BEEF-vdW, on RPBE's structures predicts that the (20$\bar{1}$) face of Hf$_3$NiSi$_3$ (hafnium nickel silicide) (space group C2/m) (slab: large) has a H adsorption energy (BEEF-vdW) of -0.50 eV.

BEEF-vdW, on RPBE's structures gives the (110) face of Gd-Cu-Al compound GdCu$_3$Al$_2$ (space group Cmmm) a H adsorption energy (BEEF-vdW) of -0.50 eV, a BEEF-vdW adsorption energy of CO of -1.28 eV and a ΔE_H* − ΔE_CO* (BEEF-vdW) of 0.78 eV.

BEEF-vdW, on RPBE's structures gives the (110) face of Lu-Au-Zn compound Lu$_2$AuZn (space group Fm$\bar{3}$m) a H adsorption energy (BEEF-vdW) of -0.61 eV, a BEEF-vdW adsorption energy of CO of -1.14 eV and a ΔE_H* − ΔE_CO* (BEEF-vdW) of 0.53 eV.

BEEF-vdW, on RPBE's structures predicts that the (010) face of Pd-Cu-Al compound Pd$_3$CuAl (space group Cmcm) has a H adsorption energy (BEEF-vdW) of -0.03 eV, a S adsorption energy (BEEF-vdW) of -1.54 eV and a hydrogen adsorption energy minus sulfur adsorption energy with the BEEF-vdW functional of 1.51 eV.

BEEF-vdW, on RPBE's structures predicts that the (112) face of Mn$_2$DySiC (space group Cmcm) has a H adsorption energy (BEEF-vdW) of -0.93 eV, a N adsorption energy (BEEF-vdW) of -1.53 eV and a hydrogen adsorption energy minus nitrogen adsorption energy with the BEEF-vdW functional of 0.60 eV.

BEEF-vdW, on RPBE's structures gives the (311) face of TaRuB (tantalum ruthenium boride) (space group Pmma) a H adsorption energy (BEEF-vdW) of -0.82 eV.

BEEF-vdW, on RPBE's structures gives the (102) face of T2-phase Ta$_5$GeB$_2$ (slab: large) a H adsorption energy (BEEF-vdW) of -1.02 eV.

BEEF-vdW, on RPBE's structures predicts that the (001) surface of ZrPd5Si (space group P4/mmm) has a H adsorption energy (BEEF-vdW) of -0.32 eV, a BEEF-vdW adsorption energy of CO of -0.60 eV and a ΔE_H* − ΔE_CO* (BEEF-vdW) of 0.28 eV.

BEEF-vdW, on RPBE's structures gives the (10-14) surface of ZrTaC2 (space group R-3m) a H adsorption energy (BEEF-vdW) of 0.04 eV.

BEEF-vdW, on RPBE's structures gives the (001) face of Co$_4$Ga$_3$Ge (cobalt gallium germanide) (space group P4/mmm) a H adsorption energy (BEEF-vdW) of 0.21 eV, a BEEF-vdW adsorption energy of CO of -0.43 eV and a ΔE_H* − ΔE_CO* (BEEF-vdW) of 0.64 eV.

BEEF-vdW, on RPBE's structures predicts that the (132) face of Ho-Ni-Ga compound Ho$_2$Ni$_3$Ga$_5$ (space group Cmc2$_1$) has a H adsorption energy (BEEF-vdW) of -0.35 eV, a BEEF-vdW adsorption energy of CO of -1.60 eV and a ΔE_H* − ΔE_CO* (BEEF-vdW) of 1.25 eV.

BEEF-vdW, on RPBE's structures predicts that the (0001) face of Mo-Ni compound Mo$_6$Ni$_7$ (space group R$\bar{3}$m) has a H adsorption energy (BEEF-vdW) of -0.65 eV, a Cl adsorption energy (BEEF-vdW) of -2.00 eV and a hydrogen adsorption energy minus chlorine adsorption energy with the BEEF-vdW functional of 1.36 eV.